{"formula": "ordered TaAl₁.₅In₀.₅", "sg": "Fmmm", "xc": "GGA-PBEsol", "remark": "without LO-TO splitting", "highest phonon wavenumber at q = 0 (without LO–TO splitting) [1/cm]": 350}
{"formula": "Eu4SSe2Te", "sg": "Cmmm", "xc": "r²SCAN", "remark": "without LO-TO splitting", "highest phonon wavenumber at q = 0 (without LO–TO splitting) [1/cm]": 203}
{"formula": "AlLaPt", "sg": "P4/nmm", "xc": "MACE-MPA-0 (machine-learned potential)", "remark": "without LO-TO splitting", "highest phonon wavenumber at q = 0 (without LO–TO splitting) [1/cm]": 271}
{"formula": "ordered Sc₀.₇₅Ga₀.₂₅N", "sg": "Cmmm", "xc": "PET-OMAD-S (machine-learned potential)", "remark": "without LO-TO splitting", "highest phonon wavenumber at q = 0 (without LO–TO splitting) [1/cm]": 673}
{"formula": "AgPbBi", "sg": "C2/m", "xc": "HSE", "remark": "doubtful: the cells may differ in a second way, such as a distortion that only some of them made, so their differences needn't come from the stated change; without LO-TO splitting", "highest phonon wavenumber at q = 0 (without LO–TO splitting) [1/cm]": 113}
{"formula": "BaAg₄As₂", "sg": "R3̄m", "xc": "PET-OMat-S (machine-learned potential)", "remark": "without LO-TO splitting", "highest phonon wavenumber at q = 0 (without LO–TO splitting) [1/cm]": 156}
{"formula": "GeSi₃C₃Sn", "sg": "Cm", "xc": "GGA-PBEsol", "remark": "without LO-TO splitting", "highest phonon wavenumber at q = 0 (without LO–TO splitting) [1/cm]": 725}
{"formula": "IrAg₇", "sg": "Fm3̄m", "case": "+3% biaxial strain in the (001) plane", "xc": "DFT-LDA", "remark": "without LO-TO splitting", "highest phonon wavenumber at q = 0 (without LO–TO splitting) [1/cm]": 221}
{"formula": "SrPt₂Cu₃", "sg": "P6/mmm", "case": "on the lattice of SrPt2Au3", "xc": "HSE", "remark": "without LO-TO splitting", "highest phonon wavenumber at q = 0 (without LO–TO splitting) [1/cm]": 131}
{"formula": "ordered AlP₀.₁₂₅As₀.₆₂₅Sb₀.₂₅", "sg": "R3m", "xc": "PET-OMAD-S+D3(BJ) (machine-learned potential)", "remark": "without LO-TO splitting", "highest phonon wavenumber at q = 0 (without LO–TO splitting) [1/cm]": 443}
{"formula": "chalcopyrite MgSiAs₂", "case": "+1.5% biaxial strain in the (001) plane", "xc": "HSE", "remark": "without LO-TO splitting", "highest phonon wavenumber at q = 0 (without LO–TO splitting) [1/cm]": 401}
{"formula": "CaCdO2", "sg": "Pnma", "xc": "r2SCAN+D4", "remark": "without LO-TO splitting", "highest phonon wavenumber at q = 0 (without LO–TO splitting) [1/cm]": 604}